{"compound": "bare (100)-oriented TiN surface", "system": "ordered monolayer of the phosphonic acid C11H25O3P (R-PO(OH)2 → RPO3H* + ½ H2, R = undecyl), coverage 4.48 molecules nm⁻², 2 per surface cell", "method": "BEEF-vdW on rev-vdW-DF2 geometries", "remark": "not checked against measurements", "reaction energy per molecule (from the uncoated surface and the gas, negative if favourable) [eV]": -3.30, "work function of the uncoated surface [eV]": 3.14}
{"compound": "gaseous TeMe(vinyl)", "system": "name: methyl(vinyl)tellurium", "method": "binary-encounter-Bethe (BEB) theory on Hartree-Fock orbitals with an ωB97M-V threshold", "remark": "not checked against measurements", "peak total electron-impact ionization cross section [Å²]": 13.1, "electron energy at the peak of the ionization cross section [eV]": 63}